Computed values

trigonal Ge2Sb2Te5, shear strain of +3% between the [1-100] and [0001] directions / DFT (LDA) (remark: doubtful: the k-mesh, or the interpolation on it, may be too coarse) / density of states within about 0.2 eV of the Fermi level 0.120 states/eV per atom
PtAgCuAl (space group Pmmm, No. 47), biaxial ε_∥ = +1.6%, (001) plane / WC / density of states within about 0.2 eV of the Fermi level 0.372 states/eV per atom / mean Fermi velocity 7.076 10⁵ m/s